Relaxed structures from a DFT study of C on Si's site near the interface of SiO2 on 4H-SiC(11-20)

They can include metastable forms and reference structures, such as a clean host or a free molecule. Learned potentials proposed many of the starting structures, and made any amorphous part.

A periodic cell (C81H4O57Si105, charge +2), relaxed in r2SCAN:
247
Lattice="10.6618 0 0 0 10.0772 0 0.455 0.5969 26.1351" pbc="T T T"
C 8.097 2.125 0.522
Si 2.803 0.173 0.612
C 2.815 2.09 0.586
C 6.413 9.528 0.604
Si 8.117 0.226 0.706
Si 4.564 5.198 0.708
C 4.545 7.088 0.654
C 10.043 7.23 0.738
Si 6.337 7.631 0.651
C 1.079 9.526 0.748
Si 1.011 2.641 0.757
Si 6.324 2.734 0.761
C 0.925 4.539 0.776
C 6.329 4.606 0.812
Si 9.913 5.359 0.779
Si 1.168 7.67 0.882
Si 9.014 2.737 2.131
Si 0.118 0.179 2.225
Si 5.445 0.161 2.153
Si 3.691 2.678 2.178
C 3.679 4.562 2.239
C 7.264 7.116 2.217
Si 3.716 7.722 2.24
Si 9.039 7.779 2.228
C 3.67 9.625 2.191
C 9.008 9.667 2.228
C 5.456 2.048 2.258
C 0.114 2.063 2.26
C 9.021 4.628 2.272
Si 1.904 5.17 2.28
Si 7.241 5.232 2.3
C 1.979 7.043 2.37
Si 2.8 0.175 3.743
C 2.792 2.067 3.743
C 8.131 2.096 3.726
C 6.353 9.623 3.722
Si 8.123 0.204 3.755
Si 1.011 2.687 3.788
Si 6.348 2.69 3.778
C 1.013 4.568 3.82
C 6.346 4.579 3.815
Si 4.573 5.207 3.775
Si 9.906 5.22 3.806
C 4.607 7.106 3.772
C 9.911 7.121 3.782
Si 1.032 7.726 3.819
Si 6.374 7.739 3.756
C 1.026 9.616 3.763
Si 0.131 0.175 5.304
Si 5.462 0.173 5.279
C 0.127 2.064 5.329
C 5.463 2.066 5.32
Si 3.684 2.688 5.288
Si 9.016 2.7 5.291
C 3.686 4.578 5.322
C 9.017 4.586 5.348
Si 1.911 5.209 5.333
Si 7.241 5.215 5.331
C 1.92 7.103 5.348
C 7.25 7.111 5.309
Si 3.697 7.729 5.301
Si 9.02 7.74 5.308
C 3.688 9.618 5.293
C 9.012 9.631 5.301
Si 2.799 0.17 6.832
Si 8.127 0.182 6.837
C 2.797 2.064 6.84
C 8.129 2.075 6.85
Si 4.58 5.21 6.848
C 4.584 7.103 6.842
Si 6.357 7.734 6.834
C 6.352 9.621 6.833
Si 1.02 2.689 6.859
Si 6.351 2.692 6.852
C 1.022 4.577 6.879
C 6.356 4.58 6.875
Si 9.911 5.218 6.874
C 9.912 7.112 6.853
Si 1.027 7.732 6.861
C 1.021 9.619 6.851
C 5.465 2.065 8.403
C 10.791 2.066 8.413
Si 3.684 2.682 8.375
Si 9.019 2.697 8.392
C 3.694 4.572 8.4
C 9.025 4.585 8.444
Si 1.916 5.209 8.398
Si 7.25 5.217 8.394
C 1.918 7.103 8.401
C 7.248 7.108 8.381
Si 3.694 7.726 8.367
Si 9.021 7.74 8.371
C 3.686 9.613 8.381
C 9.012 9.628 8.386
Si 5.462 10.248 8.373
Si 10.792 10.251 8.385
C 2.788 2.05 9.913
Si 6.347 2.679 9.944
C 6.377 4.568 9.949
Si 4.586 5.206 9.922
C 4.586 7.093 9.903
C 9.925 7.117 9.906
Si 1.034 7.735 9.921
Si 6.358 7.735 9.902
C 1.014 9.62 9.935
C 6.348 9.623 9.924
Si 2.793 10.235 9.916
Si 8.13 10.249 9.925
C 8.139 2.089 9.953
Si 1.016 2.679 9.951
C 1.028 4.567 9.954
Si 9.932 5.244 9.962
Si 3.664 2.654 11.443
C 7.259 7.102 11.438
Si 3.703 7.699 11.434
Si 9.035 7.706 11.425
C 5.444 2.054 11.492
C 10.781 2.072 11.53
Si 9.015 2.709 11.501
C 3.715 4.538 11.48
Si 1.931 5.206 11.454
Si 7.226 5.228 11.477
C 1.92 7.081 11.458
C 3.673 9.585 11.464
C 9.01 9.593 11.466
Si 5.439 10.238 11.462
Si 10.78 10.232 11.477
C 9.114 4.676 11.633
C 2.756 1.99 12.941
C 9.547 5.352 12.927
C 4.648 7.018 12.906
C 8.078 2.027 12.976
Si 6.325 2.664 13.047
C 6.39 4.554 13.017
Si 4.605 5.144 13.021
C 9.861 6.87 12.963
Si 1.056 7.642 13.019
Si 6.375 7.737 12.959
C 0.968 9.542 13.014
C 6.303 9.618 12.997
Si 2.754 10.174 13.005
Si 8.082 10.207 12.987
Si 1.022 2.688 13.082
C 1.341 4.524 13.071
C 9.15 4.696 14.229
Si 9 2.765 14.349
Si 3.86 7.655 14.414
C 8.996 9.511 14.443
Si 3.582 2.571 14.472
Si 7.277 5.306 14.471
C 7.247 7.146 14.508
C 2.073 7.175 14.544
Si 9.008 7.659 14.511
C 3.716 9.496 14.505
Si 10.696 10.181 14.521
C 5.37 2.011 14.591
C 10.714 2.014 14.593
C 3.793 4.47 14.617
Si 2.073 5.306 14.643
Si 5.45 10.196 14.599
H 8.496 9.829 15.369
H 2.863 2.079 15.662
O 4.765 7.22 15.738
O 8.401 2.467 15.847
O 0.99 5.001 15.806
Si 10.066 5.342 15.807
O 9.751 6.941 15.813
O 3.072 9.436 15.829
O 6.201 9.438 15.848
O 5.487 2.637 15.911
O 6.53 4.921 15.855
O 0.573 9.453 15.872
O 0.281 2.396 15.994
Si 5.057 4.241 16.034
Si 6.292 7.795 16.008
Si 1.781 8.378 15.993
Si 9.607 2.847 16.899
O 9.53 4.476 17.061
O 4.423 4.614 17.444
O 6.957 7.436 17.433
O 1.651 7.549 17.35
O 9.533 2.148 18.304
Si 7.179 8.082 18.933
Si 4.578 4.277 19.023
Si 1.736 7.765 18.96
O 8.617 8.84 18.953
O 5.867 9.01 19.127
O 3.308 8.046 19.189
O 3.965 2.833 19.297
O 0.632 8.891 19.326
O 6.147 4.282 19.379
O 3.769 10.441 19.597
O 1.417 6.448 19.848
Si 4.418 9.012 19.846
Si 9.291 2.122 19.909
O 3.788 5.355 19.898
Si 9.842 9.196 19.98
Si 3.301 1.727 20.244
O 1.704 1.938 20.241
O 7.75 2.41 20.246
O 7.22 7.045 20.157
O 9.718 0.664 20.386
O 10.186 3.211 20.688
Si 6.87 3.675 20.7
Si 2.491 5.685 20.806
Si 0.999 2.953 21.287
O 1.795 4.355 21.376
O 7.746 4.84 21.373
O 9.728 8.419 21.381
O 4.596 8.631 21.402
Si 7.191 6.332 21.614
O 3.702 1.759 21.806
O 5.763 3.259 21.775
O 3.028 6.592 22.039
O 5.673 6.355 22.183
Si 4.418 7.359 22.387
Si 4.978 2.192 22.676
O 8.135 6.995 22.745
O 0.992 2.295 22.778
Si 8.998 8.356 22.813
O 5.895 0.915 22.978
O 7.998 9.578 23.133
Si 7.188 0.661 23.91
O 8.069 2.027 23.93
O 4.415 7.901 23.908
O 10.034 3.782 24.046
O 10.147 8.287 23.962
O 4.518 2.871 24.057
Si 0.848 3.133 24.151
O 2.213 4.023 24.337
O 7.58 4.565 24.434
Si 8.637 3.309 24.734
Si 3.627 3.67 25.116
Si 3.96 8.36 25.37
Si 10.298 8.979 25.4
O 6.474 10.473 25.377
O 4.31 5.098 25.528
Si 7.761 5.802 25.495
O 7.446 7.426 25.462
O 0.969 9.963 25.539
O 3.867 9.999 25.479
O 9.159 10.125 25.529
O 0.751 2.454 25.63
H 6.007 2.881 25.738
O 9.369 5.656 25.683
O 2.469 7.752 25.702
H 1.904 5.532 26.038

A periodic cell (C81H4O57Si105, charge -1, net moment 1 μB), relaxed in r2SCAN:
247
Lattice="10.6618 0 0 0 10.0772 0 0.455 0.5969 26.1351" pbc="T T T"
C 8.102 2.12 0.523
Si 2.803 0.16 0.623
C 2.818 2.083 0.587
C 6.417 9.524 0.616
Si 8.118 0.216 0.716
Si 4.568 5.192 0.721
C 4.549 7.082 0.656
C 10.048 7.226 0.737
Si 6.342 7.629 0.662
Si 1.014 2.637 0.768
Si 6.327 2.729 0.771
C 0.93 4.534 0.778
C 6.334 4.601 0.816
Si 9.918 5.357 0.79
C 1.084 9.518 0.756
Si 1.173 7.673 0.888
Si 9.018 2.734 2.144
Si 0.125 0.175 2.228
Si 5.447 0.154 2.165
Si 3.694 2.672 2.189
C 3.682 4.556 2.239
C 7.268 7.112 2.218
Si 9.045 7.775 2.236
C 3.673 9.62 2.193
C 9.012 9.663 2.228
C 5.459 2.043 2.257
C 0.117 2.059 2.26
C 9.026 4.625 2.273
Si 1.909 5.165 2.292
Si 7.247 5.228 2.312
Si 3.717 7.716 2.252
C 1.98 7.036 2.369
C 2.792 2.062 3.739
C 8.132 2.093 3.722
C 6.356 9.62 3.723
Si 2.8 0.17 3.752
Si 8.127 0.199 3.764
Si 1.01 2.683 3.799
Si 6.349 2.686 3.788
C 1.016 4.565 3.82
C 6.349 4.576 3.813
Si 4.576 5.202 3.786
Si 9.909 5.216 3.819
C 4.61 7.102 3.772
C 9.913 7.119 3.782
Si 1.035 7.722 3.828
Si 6.378 7.735 3.767
C 1.026 9.612 3.763
Si 0.133 0.171 5.315
Si 5.464 0.17 5.29
C 0.128 2.061 5.326
C 5.464 2.063 5.316
Si 3.684 2.685 5.299
Si 9.017 2.697 5.303
C 3.687 4.575 5.316
C 9.02 4.585 5.344
Si 1.911 5.204 5.35
Si 7.242 5.211 5.344
C 1.92 7.1 5.347
C 7.252 7.107 5.306
Si 3.698 7.725 5.313
Si 9.023 7.737 5.322
C 3.688 9.615 5.29
C 9.012 9.629 5.3
Si 2.798 0.168 6.843
Si 8.128 0.179 6.85
C 2.796 2.062 6.834
C 8.129 2.073 6.843
C 4.584 7.101 6.839
Si 6.358 7.729 6.847
C 1.02 9.616 6.85
C 6.351 9.618 6.83
Si 1.018 2.687 6.874
Si 6.351 2.691 6.864
C 1.023 4.576 6.878
C 6.357 4.579 6.868
Si 4.579 5.205 6.862
Si 9.912 5.213 6.891
C 9.912 7.11 6.853
Si 1.027 7.727 6.877
C 5.463 2.064 8.395
C 10.792 2.065 8.409
Si 3.682 2.684 8.386
Si 9.021 2.7 8.403
C 3.688 4.571 8.387
C 9.03 4.586 8.433
Si 1.912 5.202 8.427
Si 7.253 5.21 8.409
C 1.914 7.1 8.399
C 7.248 7.107 8.376
Si 3.689 7.72 8.381
Si 9.023 7.734 8.394
C 3.684 9.61 8.375
C 9.012 9.626 8.383
Si 5.459 10.249 8.383
Si 10.792 10.25 8.401
C 2.79 2.049 9.905
C 8.136 2.093 9.941
Si 6.35 2.691 9.949
C 6.366 4.574 9.925
Si 4.592 5.192 9.928
C 4.584 7.089 9.893
C 9.919 7.112 9.915
Si 1.03 7.722 9.945
Si 6.35 7.732 9.91
C 1.011 9.616 9.933
C 6.346 9.624 9.914
Si 2.788 10.235 9.925
Si 8.127 10.259 9.932
Si 1.015 2.688 9.97
C 1.032 4.57 9.961
Si 9.931 5.225 9.996
Si 3.672 2.665 11.448
C 3.724 4.544 11.44
C 7.245 7.108 11.425
Si 3.69 7.69 11.432
Si 9.016 7.715 11.448
C 5.45 2.054 11.48
C 10.785 2.078 11.527
Si 9.031 2.74 11.493
Si 1.936 5.17 11.527
Si 7.241 5.217 11.473
C 1.925 7.072 11.451
C 3.675 9.578 11.452
C 9.004 9.608 11.455
Si 5.435 10.244 11.46
Si 10.78 10.248 11.489
C 9.044 4.677 11.592
C 2.751 1.977 12.92
C 9.474 5.384 12.919
C 4.64 7.015 12.898
Si 6.366 7.732 12.949
C 8.087 2.043 12.968
Si 6.335 2.678 13.041
C 6.37 4.558 13.009
Si 4.594 5.131 13.004
C 9.832 6.917 12.959
Si 1.022 7.61 13.008
C 0.969 9.539 13.007
C 6.3 9.622 12.988
Si 2.749 10.182 12.995
Si 8.082 10.227 12.981
Si 1.057 2.77 13.074
C 1.256 4.572 13.073
Si 9.02 2.792 14.34
C 9.095 4.699 14.255
Si 3.58 2.574 14.436
Si 3.843 7.646 14.399
C 8.989 9.532 14.441
Si 7.297 5.296 14.461
C 2.069 7.168 14.53
C 7.236 7.153 14.499
Si 8.994 7.675 14.478
C 3.719 9.487 14.486
Si 10.695 10.199 14.499
C 5.372 2.013 14.577
C 10.729 2.023 14.566
C 3.781 4.472 14.614
Si 2.027 5.269 14.565
Si 5.441 10.201 14.583
H 8.494 9.876 15.358
H 2.884 2.064 15.636
O 4.747 7.229 15.742
O 8.419 2.46 15.85
O 1.005 5.029 15.822
Si 10.071 5.333 15.758
O 9.742 6.941 15.785
O 3.055 9.441 15.815
O 6.188 9.443 15.846
O 5.5 2.651 15.9
O 6.495 4.968 15.855
Si 1.768 8.374 15.939
O 0.558 9.454 15.861
O 0.303 2.401 15.995
Si 5.044 4.251 15.984
Si 6.279 7.794 15.965
Si 9.633 2.869 16.866
O 9.554 4.49 17.065
O 1.651 7.583 17.341
O 4.42 4.599 17.431
O 6.928 7.459 17.429
O 9.55 2.172 18.294
Si 1.737 7.775 18.929
Si 7.169 8.1 18.902
Si 4.584 4.274 18.986
O 8.613 8.853 18.959
O 3.314 8.027 19.21
O 5.87 9.042 19.153
O 4.021 2.813 19.307
O 0.643 8.902 19.346
O 6.144 4.312 19.391
O 3.726 10.427 19.618
O 1.412 6.462 19.835
Si 4.414 9.013 19.846
Si 9.297 2.139 19.878
O 3.773 5.321 19.891
Si 9.845 9.213 19.969
O 7.211 7.066 20.145
Si 3.311 1.738 20.244
O 1.719 1.981 20.242
O 7.757 2.427 20.241
O 9.719 0.682 20.377
O 10.18 3.218 20.697
Si 6.876 3.691 20.692
Si 2.486 5.696 20.785
Si 0.994 2.977 21.288
O 1.77 4.388 21.392
O 7.751 4.859 21.366
O 9.731 8.446 21.382
O 4.597 8.644 21.411
Si 7.19 6.351 21.593
O 3.716 1.769 21.808
O 5.787 3.268 21.787
O 3.032 6.599 22.022
O 5.674 6.365 22.176
Si 4.418 7.366 22.384
Si 4.99 2.204 22.679
O 8.132 7.013 22.728
O 1 2.307 22.776
Si 8.999 8.37 22.81
O 5.904 0.924 22.985
O 7.996 9.589 23.131
Si 7.194 0.669 23.924
O 8.078 2.034 23.931
O 4.41 7.895 23.908
O 10.04 3.78 24.049
O 10.142 8.291 23.961
O 4.521 2.879 24.056
Si 0.857 3.136 24.157
O 2.224 4.023 24.335
O 7.592 4.567 24.436
Si 8.644 3.31 24.751
Si 3.632 3.666 25.13
Si 3.963 8.352 25.38
Si 10.304 8.982 25.407
O 6.476 10.474 25.381
O 4.317 5.095 25.531
Si 7.766 5.798 25.51
O 7.447 7.422 25.463
O 0.969 9.958 25.527
O 3.871 9.992 25.48
O 9.15 10.118 25.526
O 0.761 2.454 25.629
H 6.016 2.888 25.739
O 9.375 5.653 25.687
O 2.473 7.746 25.702
H 1.911 5.529 26.044

A periodic cell (C81H4O57Si105, charge +1, net moment 1 μB), relaxed in HSE06:
247
Lattice="10.6618 0 0 0 10.0772 0 0.455 0.5969 26.1351" pbc="T T T"
C 8.101 2.116 0.549
Si 2.797 0.153 0.634
C 2.82 2.076 0.603
C 6.413 9.521 0.622
Si 8.115 0.211 0.731
Si 4.568 5.187 0.738
C 4.547 7.075 0.669
Si 6.339 7.621 0.674
Si 1.018 2.634 0.778
Si 6.328 2.727 0.787
C 0.931 4.53 0.798
C 6.332 4.596 0.844
Si 9.92 5.353 0.809
C 10.048 7.221 0.754
C 1.076 9.513 0.764
Si 1.172 7.67 0.903
Si 5.446 0.147 2.168
Si 0.123 0.17 2.233
Si 3.694 2.666 2.195
Si 9.018 2.728 2.152
C 7.269 7.108 2.234
Si 9.044 7.771 2.242
C 3.672 9.615 2.207
C 9.012 9.658 2.245
C 5.458 2.035 2.274
C 0.116 2.054 2.274
C 3.682 4.549 2.258
C 9.025 4.62 2.294
Si 1.909 5.16 2.302
Si 7.249 5.225 2.326
Si 3.717 7.711 2.256
C 1.982 7.03 2.386
C 8.132 2.088 3.737
C 6.355 9.615 3.733
Si 2.799 0.165 3.753
Si 8.125 0.195 3.766
C 2.791 2.057 3.752
Si 1.011 2.678 3.801
Si 6.349 2.681 3.791
C 1.015 4.559 3.834
C 6.348 4.571 3.831
Si 4.577 5.198 3.79
Si 9.911 5.213 3.824
C 4.611 7.097 3.783
C 9.915 7.114 3.794
Si 1.034 7.718 3.829
Si 6.378 7.731 3.769
C 1.026 9.608 3.774
Si 0.132 0.166 5.309
Si 5.462 0.166 5.285
C 0.127 2.057 5.336
C 5.462 2.058 5.327
Si 3.684 2.68 5.295
Si 9.017 2.693 5.3
C 3.688 4.571 5.329
Si 1.914 5.201 5.345
Si 7.244 5.208 5.344
C 7.254 7.103 5.316
Si 3.699 7.722 5.308
Si 9.022 7.734 5.316
C 3.688 9.61 5.298
C 9.012 9.625 5.309
C 9.019 4.58 5.359
C 1.922 7.096 5.356
Si 2.798 0.164 6.834
Si 8.125 0.176 6.839
C 2.796 2.058 6.841
C 4.585 7.097 6.845
Si 6.357 7.727 6.837
C 6.351 9.616 6.834
C 8.127 2.07 6.852
Si 1.019 2.682 6.864
Si 6.35 2.686 6.857
C 1.024 4.571 6.885
C 6.357 4.574 6.88
Si 4.581 5.203 6.855
Si 9.915 5.211 6.883
C 9.914 7.106 6.856
Si 1.028 7.725 6.866
C 1.02 9.613 6.854
C 5.462 2.061 8.401
C 10.789 2.062 8.412
Si 3.682 2.677 8.375
Si 9.019 2.692 8.391
C 3.694 4.566 8.399
C 9.028 4.581 8.444
Si 1.917 5.202 8.405
Si 7.255 5.21 8.396
C 1.919 7.097 8.401
C 7.25 7.103 8.38
Si 3.693 7.719 8.367
Si 9.02 7.736 8.37
C 3.684 9.607 8.378
C 9.011 9.624 8.383
Si 5.458 10.244 8.369
Si 10.79 10.247 8.384
C 2.785 2.046 9.906
C 8.135 2.086 9.945
Si 1.013 2.676 9.95
Si 6.347 2.675 9.939
C 6.381 4.565 9.939
Si 4.593 5.195 9.921
C 4.585 7.086 9.896
C 9.925 7.115 9.9
Si 1.034 7.73 9.919
Si 6.352 7.731 9.894
C 1.011 9.617 9.929
C 6.345 9.619 9.914
Si 2.789 10.232 9.909
Si 8.125 10.247 9.917
C 1.025 4.565 9.956
Si 9.935 5.242 9.961
Si 3.665 2.652 11.433
C 1.919 7.075 11.449
C 7.254 7.102 11.425
Si 3.699 7.694 11.421
Si 9.027 7.704 11.41
C 3.671 9.578 11.449
Si 5.433 10.237 11.445
C 5.44 2.05 11.478
C 10.773 2.072 11.523
Si 9.012 2.706 11.49
C 3.717 4.537 11.456
Si 1.95 5.194 11.454
Si 7.218 5.227 11.466
C 9.006 9.59 11.452
Si 10.775 10.233 11.466
C 9.103 4.681 11.628
C 2.744 1.98 12.918
C 9.499 5.364 12.906
C 9.843 6.86 12.945
C 4.644 7.013 12.891
Si 6.366 7.737 12.94
C 8.072 2.024 12.96
Si 6.321 2.659 13.029
C 6.381 4.551 13.001
Si 4.599 5.137 13.002
Si 1.053 7.635 13.003
C 0.963 9.537 12.997
C 6.297 9.617 12.977
Si 2.752 10.173 12.984
Si 8.075 10.205 12.965
Si 1.034 2.683 13.068
C 1.341 4.527 13.07
C 9.14 4.702 14.199
Si 9.003 2.763 14.323
Si 3.581 2.565 14.44
Si 7.264 5.31 14.448
Si 3.857 7.659 14.391
C 8.989 9.508 14.418
C 7.237 7.149 14.492
C 2.071 7.177 14.528
Si 8.998 7.658 14.483
C 3.708 9.496 14.484
Si 10.687 10.184 14.494
C 5.367 2.013 14.566
C 10.711 2.018 14.572
C 3.788 4.468 14.604
Si 2.074 5.301 14.621
Si 5.438 10.198 14.568
H 8.484 9.826 15.34
H 2.877 2.073 15.64
O 4.757 7.233 15.721
O 8.41 2.477 15.826
O 6.523 4.924 15.833
O 0.986 5.021 15.789
Si 10.065 5.352 15.768
O 9.741 6.946 15.784
O 3.059 9.448 15.791
O 6.194 9.447 15.819
O 0.561 9.454 15.845
O 5.493 2.634 15.872
O 0.282 2.411 15.961
Si 5.057 4.229 16.002
Si 6.281 7.808 15.98
Si 1.778 8.39 15.962
Si 9.618 2.864 16.863
O 9.529 4.49 17.024
O 1.656 7.586 17.338
O 4.436 4.589 17.424
O 6.94 7.468 17.416
O 9.55 2.187 18.281
Si 1.719 7.788 18.944
Si 7.16 8.096 18.918
Si 4.571 4.285 19.004
O 8.594 8.856 18.962
O 5.848 9.014 19.137
O 3.283 8.078 19.206
O 3.964 2.847 19.307
O 0.604 8.898 19.314
O 6.129 4.303 19.392
O 3.774 10.464 19.609
O 1.404 6.47 19.83
Si 9.3 2.155 19.879
O 3.763 5.37 19.852
Si 4.404 9.03 19.857
Si 9.824 9.219 19.974
O 7.208 7.05 20.134
O 7.763 2.453 20.215
O 9.71 0.692 20.349
Si 3.311 1.747 20.262
O 1.716 1.954 20.269
O 10.196 3.226 20.677
Si 6.872 3.697 20.698
Si 2.484 5.706 20.778
Si 1.001 2.978 21.294
O 1.79 4.383 21.361
O 7.738 4.869 21.367
O 9.728 8.476 21.392
O 4.577 8.654 21.413
Si 7.186 6.361 21.598
O 3.727 1.778 21.817
O 5.793 3.258 21.788
O 3.03 6.603 22.012
O 5.67 6.39 22.171
Si 4.407 7.377 22.39
Si 4.997 2.207 22.696
O 8.133 7.03 22.717
O 0.995 2.335 22.786
Si 8.999 8.384 22.823
O 5.909 0.935 23.014
O 7.996 9.596 23.155
O 4.388 7.893 23.915
Si 7.198 0.672 23.951
O 8.083 2.031 23.968
O 10.139 8.296 23.974
O 4.523 2.892 24.065
O 10.038 3.781 24.08
Si 0.855 3.144 24.177
O 2.221 4.025 24.364
O 7.591 4.56 24.471
Si 8.647 3.309 24.78
Si 3.632 3.665 25.145
Si 3.954 8.347 25.39
Si 10.303 8.979 25.42
O 6.483 10.474 25.408
Si 7.767 5.789 25.539
O 7.446 7.407 25.488
O 3.869 9.983 25.502
O 0.764 2.453 25.645
O 4.317 5.087 25.559
O 0.966 9.952 25.558
O 9.149 10.109 25.552
O 9.373 5.64 25.718
O 2.469 7.74 25.724
H 6.011 2.886 25.758
H 1.909 5.527 26.062

A periodic cell (C81H4O57Si105), relaxed in HSE06:
247
Lattice="10.6618 0 0 0 10.0772 0 0.455 0.5969 26.1351" pbc="T T T"
C 8.104 2.111 0.55
Si 2.8 0.146 0.637
C 2.824 2.07 0.6
C 6.415 9.516 0.624
Si 8.117 0.205 0.735
Si 4.571 5.182 0.743
C 4.549 7.07 0.67
Si 6.342 7.616 0.679
Si 1.021 2.628 0.779
Si 6.331 2.721 0.791
C 0.934 4.524 0.798
C 6.335 4.591 0.846
Si 9.922 5.347 0.814
C 10.05 7.216 0.755
C 1.078 9.508 0.763
Si 1.175 7.664 0.906
Si 5.448 0.141 2.174
Si 0.126 0.164 2.236
Si 3.696 2.66 2.199
Si 9.02 2.723 2.157
C 7.271 7.102 2.236
Si 9.047 7.765 2.248
C 3.674 9.609 2.207
C 9.014 9.652 2.246
C 0.119 2.048 2.272
C 5.46 2.03 2.274
C 3.684 4.544 2.259
C 9.028 4.614 2.295
Si 1.912 5.154 2.305
Si 7.251 5.219 2.332
Si 3.719 7.706 2.26
C 1.984 7.024 2.386
C 8.134 2.082 3.736
C 6.357 9.61 3.735
Si 2.801 0.16 3.758
Si 8.127 0.189 3.773
C 2.793 2.052 3.751
Si 1.012 2.672 3.804
Si 6.351 2.675 3.797
C 1.018 4.554 3.833
C 6.351 4.565 3.833
Si 4.579 5.192 3.797
Si 9.913 5.207 3.829
C 4.614 7.092 3.784
C 9.917 7.108 3.795
Si 1.037 7.712 3.834
Si 6.381 7.726 3.777
C 1.028 9.602 3.773
Si 0.134 0.161 5.315
Si 5.465 0.16 5.293
C 0.128 2.051 5.333
C 5.464 2.053 5.327
Si 3.686 2.676 5.301
Si 9.018 2.686 5.306
C 3.69 4.566 5.331
C 7.257 7.097 5.319
Si 3.702 7.716 5.315
Si 9.026 7.727 5.326
C 3.69 9.605 5.299
C 9.015 9.618 5.31
C 9.022 4.574 5.357
Si 1.916 5.195 5.35
Si 7.246 5.201 5.353
C 1.925 7.09 5.355
Si 2.8 0.16 6.841
Si 8.128 0.167 6.848
C 2.797 2.054 6.839
C 8.127 2.061 6.849
C 4.59 7.093 6.846
Si 6.362 7.721 6.849
C 6.353 9.609 6.836
Si 1.019 2.678 6.868
Si 6.351 2.68 6.865
C 1.026 4.566 6.882
C 6.359 4.569 6.882
Si 4.585 5.198 6.865
Si 9.914 5.203 6.89
C 9.917 7.099 6.86
Si 1.032 7.719 6.874
C 1.022 9.607 6.853
C 5.462 2.057 8.401
C 10.786 2.055 8.405
Si 3.684 2.677 8.38
Si 9.014 2.683 8.397
C 3.701 4.565 8.402
C 9.023 4.571 8.436
Si 1.923 5.197 8.409
Si 7.25 5.201 8.413
C 1.925 7.093 8.399
C 7.254 7.096 8.383
Si 3.699 7.716 8.377
Si 9.027 7.723 8.389
C 3.688 9.605 8.378
C 9.014 9.614 8.385
Si 5.463 10.239 8.38
Si 10.79 10.241 8.389
C 2.783 2.047 9.9
C 8.128 2.073 9.942
Si 1.011 2.675 9.947
Si 6.346 2.679 9.947
C 1.032 4.561 9.934
Si 4.584 5.196 9.945
C 4.594 7.09 9.9
C 9.932 7.095 9.909
Si 1.035 7.724 9.924
Si 6.368 7.72 9.913
C 1.013 9.612 9.924
C 6.348 9.613 9.918
Si 2.789 10.234 9.913
Si 8.13 10.236 9.929
C 6.38 4.568 9.959
Si 9.936 5.208 9.97
Si 3.65 2.67 11.435
C 1.93 7.091 11.444
C 7.278 7.094 11.434
Si 3.7 7.704 11.423
Si 5.434 10.244 11.449
C 5.429 2.058 11.478
C 10.766 2.056 11.501
Si 9.021 2.713 11.479
C 3.66 4.553 11.473
Si 1.878 5.205 11.477
Si 7.297 5.205 11.491
Si 9.06 7.672 11.455
C 3.669 9.595 11.453
C 9.014 9.576 11.455
Si 10.775 10.233 11.466
C 9.143 4.643 11.613
C 2.695 2.038 12.906
C 4.649 7.025 12.886
Si 6.38 7.732 12.938
C 8.077 2.027 12.964
Si 0.968 2.738 13.048
Si 6.324 2.672 13.025
C 6.373 4.554 12.997
C 0.877 4.672 13.017
Si 4.59 5.149 12.992
C 9.944 5.219 12.95
C 9.956 6.884 12.969
Si 1.055 7.676 12.995
C 0.975 9.569 12.994
C 6.3 9.621 12.975
Si 2.739 10.215 12.981
Si 8.084 10.205 12.968
Si 9 2.766 14.349
C 9.166 4.672 14.258
Si 3.551 2.586 14.421
Si 7.32 5.294 14.425
Si 3.856 7.67 14.383
C 8.999 9.494 14.414
C 5.342 2.031 14.547
C 7.26 7.147 14.476
C 2.073 7.196 14.518
Si 9.033 7.63 14.461
C 3.704 9.513 14.473
Si 10.687 10.191 14.488
C 10.703 2.011 14.568
C 3.704 4.49 14.556
Si 1.954 5.325 14.562
Si 5.436 10.212 14.559
H 8.496 9.808 15.337
H 2.859 2.08 15.621
O 4.768 7.249 15.711
O 5.438 2.676 15.847
O 0.985 5.045 15.83
O 6.483 4.951 15.789
Si 10.046 5.321 15.809
O 9.72 6.922 15.808
O 0.56 9.462 15.846
O 3.058 9.46 15.784
O 6.199 9.455 15.807
O 8.405 2.449 15.857
Si 6.3 7.811 15.949
Si 1.777 8.399 15.943
O 0.284 2.425 15.955
Si 5.008 4.278 15.95
Si 9.624 2.85 16.872
O 9.54 4.468 17.096
O 1.664 7.611 17.336
O 4.417 4.618 17.4
O 6.938 7.486 17.409
O 9.584 2.141 18.284
Si 1.717 7.801 18.934
Si 7.158 8.11 18.901
Si 4.563 4.294 18.968
O 8.592 8.871 18.968
O 5.847 9.03 19.141
O 3.282 8.073 19.225
O 3.981 2.843 19.279
O 0.607 8.913 19.327
O 6.116 4.323 19.379
O 3.757 10.463 19.613
O 3.745 5.354 19.844
O 1.394 6.481 19.823
Si 9.304 2.149 19.871
Si 4.402 9.035 19.856
Si 9.823 9.227 19.98
O 7.202 7.067 20.125
Si 3.316 1.762 20.245
O 7.764 2.468 20.182
O 1.723 1.982 20.259
O 9.698 0.694 20.384
O 10.189 3.226 20.68
Si 6.872 3.709 20.671
Si 2.474 5.716 20.765
Si 0.997 2.992 21.29
O 7.738 4.879 21.346
O 1.769 4.405 21.369
O 9.728 8.471 21.395
O 4.582 8.666 21.417
Si 7.182 6.369 21.582
O 3.736 1.799 21.801
O 5.814 3.26 21.78
O 3.029 6.612 21.999
O 5.667 6.392 22.161
Si 4.406 7.381 22.383
Si 5.005 2.218 22.685
O 8.124 7.031 22.711
O 1 2.34 22.78
Si 8.995 8.381 22.822
O 5.908 0.941 23.015
O 7.993 9.594 23.157
O 4.386 7.887 23.913
Si 7.196 0.672 23.953
O 8.085 2.028 23.97
O 10.133 8.29 23.976
O 4.527 2.902 24.054
O 10.04 3.776 24.081
Si 0.859 3.144 24.174
O 2.225 4.025 24.364
O 7.595 4.556 24.473
Si 8.65 3.304 24.785
Si 3.636 3.663 25.144
Si 3.956 8.34 25.391
Si 10.302 8.973 25.424
O 6.484 10.47 25.409
Si 7.769 5.784 25.543
O 7.449 7.402 25.49
O 3.87 9.976 25.502
O 0.77 2.449 25.64
O 4.321 5.084 25.56
O 0.966 9.946 25.557
O 9.15 10.105 25.553
O 9.376 5.636 25.719
O 2.471 7.736 25.723
H 6.017 2.884 25.759
H 1.911 5.521 26.062
